Calculated properties

1. CuNiVO4 [P-1]: r²SCAN+U atomic volume 14.1 Å^3/atom
2. hexagonal intermetallic Ba$_{2}$Ca$_{3}$Bi$_{3}$ [P6$_{3}$/mcm]: r²SCAN+rVV10 atomic volume 37.9 Å^3/atom